DFT results

Ca₂Pt₂In [C2/c] / DFT-HSE06 / DOS within ~0.2 eV of EF: 0.298 states/eV per atom
Ti2RuSi2 [P4/mbm], (100) surface, 6.1 Å film / N12 / DOS within ~0.2 eV of EF: 0.771 states/eV per atom
CaCuIn [P6̄2m] / TM / DOS within ~0.2 eV of EF: 0.539 states/eV per atom
BaNbRhAs₂ [I4̄m2] / WC / DOS within ~0.2 eV of EF: 0.822 states/eV per atom
InSbTe4 [C2/m] / DFT (LDA) / DOS within ~0.2 eV of EF: 0.570 states/eV per atom
Sc₃SiSe(100) surface [P2₁/m], 14.9 Å film / DFT-r2SCAN / DOS within ~0.2 eV of EF: 0.865 states/eV per atom
BaScP [P4/nmm] / DFT (LDA) / DOS within ~0.2 eV of EF: 1.055 states/eV per atom
Sr₂IrGe(010) surface [Amm2], 11.8 Å film / vdW-DF2 / DOS within ~0.2 eV of EF: 0.714 states/eV per atom
HfV₂Ga₄(101) surface [I4/mmm], 4.0 Å film / DFT-r2SCAN / DOS within ~0.2 eV of EF: 0.947 states/eV per atom
Ge3Si2C [P3m1], (11-20) surface, 5.5 Å film / r2SCAN+rVV10 / DOS within ~0.2 eV of EF: 0.257 states/eV per atom
paramontroseite VO₂(100) surface, 18.5 Å film / DFT-r2SCAN / DOS within ~0.2 eV of EF: 0.293 states/eV per atom / spin polarization P close to the Fermi level: 100 % / largest atomic spin magnetic moment: 1.000 μB
Sc2Ti2Ge2N [I4/mmm], (100) surface, 8.0 Å film / DFT-HSE06 / DOS within ~0.2 eV of EF: 0.538 states/eV per atom